Q: What does DFT-r2SCAN give for monoclinic (P21/c) Hf0.75Zr0.25O2 with Ti on 3.12% of the cation sites (stress-free, one quasi-random Hf23Zr8TiO64 cell) (remark: not checked against measurements)?
A: The mean optical permittivity is 4.69.

Task: estimate the DFT-PBEsol result for the tetragonal P42/nmc phase of Hf0.5Zr0.5O2 with Sr on 3.12% of the cation sublattice, 1.56% of O sites vacant for charge compensation and a further 1.56% vacant without compensation (relaxed lattice parameters and positions (zero stress), one Zr16Hf15SrO62 SQS, no configurational averaging) (remark: not checked against measurements; the tetragonal cell is distorted, and is tetragonal only on average).
Answer: mean optical permittivity 5.58

Task: estimate the DFT-HSE06 result for HfO2:Li (6.25 cat%) in the monoclinic P21/c phase with compensating V_O on 4.69% of sites (relaxed lattice parameters and positions (zero stress), one Hf30Li2O61 SQS, no configurational averaging) (remark: not checked against measurements).
Answer: mean optical permittivity 4.10

Q: What does r2SCAN+rVV10 give for monoclinic HfO2, space group P21/c, with Ca on 6.25% and Nb on 12.5% of cation sites (relaxed lattice parameters and positions (zero stress), one Hf26Nb4Ca2O64 SQS, no configurational averaging) (remark: not checked against measurements)?
A: The mean optical permittivity is 4.74.

Q: What does DFT-PBEsol give for t-phase ZrO2 (P42/nmc) doped with 6.25% Y (cation-site basis) and 3.12% H (anion-site basis) (relaxed lattice parameters and positions (zero stress), one Zr30Y2O62H2 SQS, no configurational averaging) (remark: not checked against measurements)?
A: The mean optical permittivity is 5.55.

Task: estimate the r2SCAN+rVV10 result for t-phase Hf0.5Zr0.5O2 (P42/nmc) doped with 3.12% Sc (cation-site basis) and 1.56% H (anion-site basis) (relaxed lattice parameters and positions (zero stress), one Zr16Hf15ScO63H SQS, no configurational averaging) (remark: not checked against measurements).
Answer: mean optical permittivity 4.95